DFT results

Task: estimate the r2SCAN result for monoclinic FeTe2 (iron ditelluride) [C2/m].
Answer: magnetic moment per atom 0.00 μ_B/atom

Q: What does r2SCAN give for rhombohedral CrAu7Bi [R3m]?
A: The mean atomic volume is 18.8 A^3/atom.